Computed values

- cubic NbAg<sub>3</sub>S<sub>4</sub> (space group P-43m, no. 215), Zn<sub>Ag</sub> defect, 1 in 12: r²SCAN total spin moment per cell 1 μB, largest single-site spin moment (m<sub>max</sub>) 0.286 μB
- orthorhombic Cu<sub>3</sub>BaO<sub>4</sub> (space group Cmmm, no. 65), In<sub>Cu</sub> defect (site 2 of 2), 1 in 12: r²SCAN+D4 (remark: doubtful: the moment doesn't fit the electron count, so bands are partly filled on this k-mesh) total spin moment per cell 3.732 μB, largest single-site spin moment (m<sub>max</sub>) 0.554 μB
- Cd2HfSnO6 (space group R3), Al substituting for Sn, 1 in 4: optPBE-vdW (remark: doubtful: the moment doesn't fit the electron count, so bands are partly filled on this k-mesh) total spin moment per cell 0.852 μB, largest single-site spin moment (m<sub>max</sub>) 0.083 μB
- tetragonal perovskite strontium hafnate, Bi<sub>Hf</sub> defect, 1 in 8: optB86b-vdW (remark: doubtful) total spin moment per cell 0.007 μB, largest single-site spin moment (m<sub>max</sub>) 0.001 μB
- trigonal Ti<sub>2</sub>CN (space group P3m1, no. 156), vanadium at the Ti position (site 6 of 6), 1 in 24: HSE (remark: doubtful) total spin moment per cell 2.392 μB
- cubic Ni<sub>2</sub>Y<sub>2</sub>O<sub>7</sub> (space group Fd-3m, no. 227), V<sub>Y</sub>[0] defect, 44-atom cell: optPBE-vdW total spin moment per cell 3 μB, largest single-site spin moment (m<sub>max</sub>) 0.348 μB
- Na2TaBiO6 (space group R3), Ti substituting for Bi, 1 in 4: GGA-PBEsol (remark: doubtful) total spin moment per cell 0.333 μB, largest single-site spin moment (m<sub>max</sub>) 0.035 μB
- scheelite-type CaMoO4 (space group I41/a), Al substituting for Mo, 12.5% Al: r²SCAN total spin moment per cell 3 μB, largest single-site spin moment (m<sub>max</sub>) 0.595 μB
- rhombohedral Ni<sub>2</sub>CaP<sub>2</sub>O<sub>8</sub> (space group R-3, no. 148), Sr<sub>Ca</sub> defect, 1 in 4: GGA-PBEsol total spin moment per cell 0.000 μB, largest single-site spin moment (m<sub>max</sub>) 1.570 μB
- monoclinic NiMnAc<sub>2</sub>O<sub>6</sub> (space group C2/m, no. 12), Ge<sub>Mn</sub> defect, 1 in 4: r²SCAN total spin moment per cell 17 μB, largest single-site spin moment (m<sub>max</sub>) 2.797 μB
- zinc-blende ZnS (space group F-43m), Ag substituting for Zn, 1 in 27: GGA-PBEsol (remark: doubtful) total spin moment per cell 0.233 μB, largest single-site spin moment (m<sub>max</sub>) 0.039 μB
- tetragonal CoCsC<sub>4</sub>O<sub>4</sub> (space group I-4, no. 82), V<sub>C</sub>[0] defect, 40-atom cell: GGA-PBEsol total spin moment per cell 2 μB, largest single-site spin moment (m<sub>max</sub>) 1.093 μB
- Cs2NaErCl6 (space group Fm-3m), La substituting for Er, 1 in 4: HSE total spin moment per cell 9 μB, largest single-site spin moment (m<sub>max</sub>) 2.958 μB
- trigonal Al<sub>3</sub>In<sub>3</sub>P<sub>4</sub>As<sub>2</sub> (space group P3m1, no. 156), V<sub>P</sub>[0] defect (site 2 of 4), 36-atom cell: r²SCAN+D3(BJ) (remark: doubtful: the moment doesn't fit the electron count, so bands are partly filled on this k-mesh) total spin moment per cell 0.875 μB, largest single-site spin moment (m<sub>max</sub>) 0.117 μB
- tetragonal AgYTe<sub>2</sub>O<sub>8</sub> (space group I-4, no. 82), Nb<sub>Te</sub> defect (site 1 of 2), 1 in 8: r²SCAN+D3(BJ)-ATM total spin moment per cell 1 μB, largest single-site spin moment (m<sub>max</sub>) 0.176 μB
- tetragonal GeS<sub>2</sub> (germanium disulfide) (space group P4<sub>2</sub>/nmc, no. 137), Co<sub>Ge</sub> defect, 1 in 8: EV93 (remark: doubtful: the moment doesn't fit the electron count, so bands are partly filled on this k-mesh) total spin moment per cell 3.222 μB, largest single-site spin moment (m<sub>max</sub>) 2.011 μB
- h-tungsten trioxide (space group P6/mmm, no. 191), Pt<sub>W</sub> defect, 11.1% Pt: revTPSS total spin moment per cell 2 μB, largest single-site spin moment (m<sub>max</sub>) 0.529 μB
- antifluorite CoLi<sub>6</sub>O<sub>4</sub>, Na<sub>Li</sub> defect (site 2 of 2), 1 in 24: GGA-PBEsol total spin moment per cell 12 μB, largest single-site spin moment (m<sub>max</sub>) 2.331 μB
- triclinic Zn<sub>2</sub>CuP<sub>2</sub>O<sub>8</sub> (space group P-1, no. 2), V<sub>Zn</sub>[0] defect, 26-atom cell: r²SCAN+D4 total spin moment per cell 0.000 μB, largest single-site spin moment (m<sub>max</sub>) 0.000 μB
- Mg2Zn3S4Se (space group I-4m2), P substituting for S (next to 4 Zn), 1 in 12: r²SCAN total spin moment per cell 1 μB, largest single-site spin moment (m<sub>max</sub>) 0.335 μB
- Rb2Ag2GeS4 (space group C2/c), P substituting for S (site 2 of 2), 1 in 16: GGA-PBEsol total spin moment per cell 1 μB, largest single-site spin moment (m<sub>max</sub>) 0.266 μB
- orthorhombic Al<sub>3</sub>InPAs<sub>3</sub> (space group Pmm2, no. 25), Mg<sub>In</sub> defect, 1 in 4: r²SCAN (remark: doubtful) total spin moment per cell 0.225 μB, largest single-site spin moment (m<sub>max</sub>) 0.074 μB
- MnZnFe4O8 (space group F-43m), neutral O vacancy (next to 3 Fe and 1 Zn), 28-atom cell: HISS total spin moment per cell 18 μB, largest single-site spin moment (m<sub>max</sub>) 4.120 μB
- AgCd2GaS4 (space group Pmn21), Co substituting for Ga, 1 in 4: r²SCAN+rVV10 total spin moment per cell 4 μB, largest single-site spin moment (m<sub>max</sub>) 2.603 μB